[HSE06+D3(BJ)] BiAs7S12 (Pm), (010) plane strained biaxially by -0.8%: calculated bandgap = 1.56 eV
[HSE] Zr2GeC MAX phase (P63/mmc), +2.25% biaxial strain in the (0001) plane, other dimensions held: calculated bandgap = 0.00 eV
[LDA (VWN)] PtInSi (P4/nmm), +1.5% uniaxial deformation along [110]: calculated bandgap = 0.00 eV
[GGA-PBEsol] Ag2CdSiS2Se2 (C2), (001) plane strained biaxially by +1.6%: calculated bandgap = 0.59 eV